YTaPb (P4/nmm) by HSE06 => bulk modulus 98 GPa
Mn3FePd4 (P2/m), -0.5% biaxial strain in the (001) plane by PBEsol => magnetic moment 2.02 μB/atom
Ti4Co2CuIn4 (P2/m) by SevenNet-l3i5 (machine-learned potential) => shear modulus (Hill average) 30.52 GPa, Young's modulus (Hill average) 82.38 GPa, Poisson's ratio (Hill average) 0.349, longitudinal speed of sound in a polycrystal 4.288 km/s, transverse speed of sound in a polycrystal 2.063 km/s, elastic Debye temperature 265.9 K
AlAs2Ti5Zr (Amm2) by HSE06 => volume 17.0 Å³/atom